Computed values

crystal	space group	method	remark	conduction-band effective mass [m_e]
Cs4SiGeS6	Cm	DFT-r2SCAN	doubtful	2.00